First-principles data

1. KNaB2Te2O10 [Pna2_1]: r²SCAN shear modulus G 87 GPa, elastic modulus 208 GPa
2. RbAlTiO4 [P6_3]: r2SCAN+rVV10 shear modulus G 26 GPa, elastic modulus 67 GPa
3. Ca2HfO4 [Pmc21]: r²SCAN shear modulus G 66 GPa, elastic modulus 170 GPa
4. PdAuBi3 [Pm]: r2SCAN+rVV10 shear modulus G 13 GPa, elastic modulus 36 GPa
5. TaPd3 [Pmmn]: r²SCAN shear modulus G 89 GPa, elastic modulus 236 GPa
6. BaGe4O9 [C2]: r²SCAN shear modulus G 43 GPa, elastic modulus 116 GPa
7. La4YON4 [R-3m]: r2SCAN+rVV10 shear modulus G 76 GPa, elastic modulus 193 GPa
8. Cs2PtAu2 [Cmce]: r2SCAN+rVV10 shear modulus G 19 GPa, elastic modulus 49 GPa
9. Ti8O15 [Cmm2]: r²SCAN shear modulus G 48 GPa, elastic modulus 132 GPa
10. MgRuSi [P4/nmm]: r²SCAN shear modulus G 56 GPa, elastic modulus 143 GPa
11. Li5AlH2F6 [P4332]: r²SCAN shear modulus G 30 GPa, elastic modulus 75 GPa
12. Gd8IrTa7O32 [C2]: r²SCAN shear modulus G 74 GPa, elastic modulus 191 GPa
13. Y2PtTe2 [R-3m]: r²SCAN shear modulus G 9 GPa, elastic modulus 24 GPa
14. Ca2FeAlO5 [P21/m]: r2SCAN+U shear modulus G 74 GPa, elastic modulus 190 GPa [experiment: Ca2FeAlO5 (Ima2): Young's modulus = 125 GPa]
15. post-titanite CaGe2O5: r²SCAN shear modulus G 92 GPa, elastic modulus 234 GPa
16. KBa3Hf2NbO10 [Amm2]: r²SCAN shear modulus G 65 GPa, elastic modulus 163 GPa
17. kesterite Ag2ZnSnS4: r²SCAN shear modulus G 17 GPa, elastic modulus 47 GPa
18. Hf2GaAs3 [P-4m2]: r2SCAN+rVV10 shear modulus G 69 GPa, elastic modulus 175 GPa
19. NaW3C2N2 [R3m]: r²SCAN shear modulus G 148 GPa, elastic modulus 370 GPa
20. GaGeH3CO3 [P-31c]: r2SCAN+D4 shear modulus G 20 GPa, elastic modulus 50 GPa
21. Ta15Se28 [P321]: r2SCAN+rVV10 shear modulus G 19 GPa, elastic modulus 52 GPa
22. Na14Hg [P4_2/mnm]: r²SCAN shear modulus G 3 GPa, elastic modulus 7 GPa
23. Ac6WO12 [R-3]: r²SCAN shear modulus G 47 GPa, elastic modulus 124 GPa
24. InAlN2 [Pmc2_1]: r²SCAN shear modulus G 85 GPa, elastic modulus 220 GPa
25. Ag2Ta3S6 [P6_3/mmc]: r²SCAN shear modulus G 35 GPa, elastic modulus 93 GPa
26. YB [R-3m]: r2SCAN+D4 shear modulus G 31 GPa, elastic modulus 82 GPa
27. Pr2PdO4 [I4/mmm]: r²SCAN shear modulus G 58 GPa, elastic modulus 153 GPa
28. MgTa2N4 [Cmcm]: r²SCAN shear modulus G 93 GPa, elastic modulus 245 GPa
29. Mg2TiRu2 [I4/mmm]: r²SCAN shear modulus G 57 GPa, elastic modulus 143 GPa
30. Ta3S [P4/nmm]: r2SCAN+rVV10 shear modulus G 68 GPa, elastic modulus 169 GPa
31. RbCuGaAlS4 [C2/c]: r²SCAN shear modulus G 24 GPa, elastic modulus 60 GPa
32. CrVS3 [P21/m]: r²SCAN shear modulus G 46 GPa, elastic modulus 113 GPa